{"formula": "BaCu2O3(001) surface", "sg": "Cmmm", "case": "terminated by a half-occupied layer of Ba over Cu2O3, from the bulk band edges", "xc": "r2SCAN meta-GGA", "IP [eV]": 1.96}
{"formula": "C12H24INaO6", "sg": "R-3", "case": "(11-20) surface, ending in half a plane of H6C2 over C, from the bulk band edges", "xc": "r²SCAN+rVV10", "IP [eV]": 4.43}
{"formula": "CaO10S3(001) surface", "sg": "P21/c", "case": "terminated by O (out of 3 O) over O, S, O, 2 O (out of 3 O), SO, O, O, CaO2, 2 S, CaO2, O, O, SO, 3 O, O, S, O, O, S, O, 3 O, SO and 2 O, from the bulk band edges", "xc": "r2SCAN meta-GGA", "IP [eV]": 9.19}
{"formula": "AgF6Ti(001) surface", "sg": "P-1", "case": "terminated by a half-occupied layer of Ag over 2 F, from the bulk band edges", "xc": "HSE06 hybrid DFT", "IP [eV]": 10.71}
{"formula": "Ag2AlBS4", "sg": "I-4", "case": "(102) surface, ending in S over Ag2AlBS, from the bulk band edges", "xc": "HSE06 hybrid DFT", "IP [eV]": 6.57}
{"formula": "2H-copper scandium oxide(10-10) surface", "sg": "P63/mmc", "case": "terminated by CuO2 over 2 Sc, from the bulk band edges", "xc": "HSE06 hybrid DFT", "IP [eV]": 5.74}
{"formula": "B4Bi2O10Sr(01-1) surface", "sg": "P-1", "case": "terminated by O over O and Bi, from the bulk band edges", "xc": "r2SCAN meta-GGA", "IP [eV]": 6.61}
{"formula": "Ba3O20Si4TeZn6(010) surface", "sg": "C2/m", "case": "terminated by Zn over 2 O, from the bulk band edges", "xc": "r2SCAN meta-GGA", "IP [eV]": 5.42}